Simulation summary

We ran r²SCAN+D3(BJ) on a neutral Au-on-Ca antisite defect in CaPdAu (space group C2/m) (36-atom cell, from the pure elements) (remark: doubtful: it includes the strain energy of another functional's geometry) and found that its E_form is 1.04 eV. We ran DFT (PBEsol) on AgCu3In (space group P-1) and found that its atomic volume is 14.5 Å³ per atom. We ran HSE06 hybrid DFT on Al substituting for B (site 1 of 2) in Ga3B4P7 (space group I-4m2) (25% Al) and found that its calculated width of the largest electronic gap close to EF is 1.022 eV and its calculated ε(lowest unoccupied) − ε(highest occupied) is 1.022 eV. When SnHgS2 (11-20) (space group P-3m1) (10.9 Å film) is calculated with r²SCAN+D3(BJ)-ATM, the surface energy is 0.48 J/m^2. We ran PET-MAD-S 1.6 (machine-learned potential) on a neutral interstitial H atom in Mg2IrAl3 (space group R-3m) (24-atom cell, from the pure elements) and found that its E_form is 0.51 eV. We ran DFT (PBEsol) on NiBF5 (space group C2/c) and found that its total spin moment per cell is 8 μB and its largest atomic spin magnetic moment is 1.692 μB. We ran HSE06 hybrid DFT on a Pt dopant on a Pd site in Mg5Pd (space group P31m) (1 in 12) and found that its substitutional energy is -0.45 eV. When a neutral interstitial B atom in Ni6InSn (space group P-6m2) (24-atom cell, from the pure elements) is calculated with HSE06 hybrid DFT (remark: doubtful: it includes the strain energy of another functional's geometry), the E_form is -1.01 eV. When a neutral vacancy on the Sb sublattice (5-fold site) in Zr2PdSb3 (space group P-4m2) (24-atom cell, from the pure elements) is calculated with DFT (PBEsol), the E_form is 2.77 eV. We ran PET-MAD-S 1.6 (machine-learned potential) on ScSnGe2 (space group Cmcm) (remark: doubtful: the cell and its end members may not have kept one structure) and found that its ΔH_mix relative to ScGe3 (P63/mmc) and ScSn3 (P63/mmc) is 11.50 meV/atom. We ran DFT (PBEsol) on the (100) surface of DyMn2Ge2 (space group I4/mmm) (7.8 Å film) and found that its mean density of states in a window of roughly ±0.2 eV centred on EF is 1.791 states/eV per atom, its spin polarization near EF is -69.36 % and its largest atomic spin magnetic moment is 4.654 μB. We ran DFT (PBEsol) on Hf4AlC2Te (space group P-6m2) and found that its formation energy is -0.80 eV per atom. When La3Pd2Ag (11-20) (space group R-3c) (3.8 Å film) is calculated with r2SCAN meta-GGA (remark: doubtful: the cell's symmetry or starting geometry may have kept it from a lower structure), the vacuum work function is 2.63 eV. We ran DFT (PBEsol) on Mg2MnCoNi4N2 (space group I4/mmm) (remark: not the ground state) and found that its net spin moment is 0.38 μ_B/atom. We ran N12 on a Pd dopant on a Ta site in TaTe4 (space group C2/c) (1 in 6) (remark: doubtful: it includes the strain energy of another functional's geometry) and found that its substitutional energy is 1.69 eV. When Fe4Co3Pd (100) (space group I4/mmm) (3.8 Å film) is calculated with PBEsol+SOC, the mean density of states in a window of roughly ±0.2 eV centred on EF is 1.006 states/eV per atom, the largest atomic spin magnetic moment is 2.912 μB and the maximum absolute site-resolved orbital moment m_orb is 0.078 μB.